Computed values

Compound  Space group  System  Theory  Mean NN distance [Å]  z_max − z_min of the slab's atomic positions [Å]  Shortest interatomic distance d_min [Å]
IrCu5  C2/m  (100) surface, 12.5 Å film  PBEsol  2.521  10.46  2.494